DFT results

Task: estimate the PBEsol result for the band of the Si-O stretch of OH bonded to Si (mixed with the motion of the slab's own bonds; 2 modes per cell) at the reacting site before the step O-HfCl3* + NH3 → O-HfCl2(NH2)* + HCl (earlier: HfCl4 binds at O-H and loses Cl as HCl) on α-cristobalite SiO<sub>2</sub>(101) slab bearing 4.9 single silanols (≡Si-OH) per square nanometer of surface (1.6 nm² cell) (remark: not checked against measurements; rough, from few k-points).
Answer: infrared intensity (per cell, summed over both in-plane directions) 160 km/mol